{"formula": "Dy3AgGeS7", "sg": "P63", "case": "Dy vacancy, in the growth that favours it most", "xc": "r2SCAN with HSE06 band edges", "remark": "further charges may be stable", "defect formation enthalpy with the Fermi energy at midgap [eV]": 0.76}